amorphous cobalt-tantalum-hafnium (71 at.% Co, 20 at.% Ta and 9 at.% Hf) by r²SCAN (remark: a learned potential made the glass; this method failed its lab check) => κ$_{L}$(300 K) 0.58 W/m-K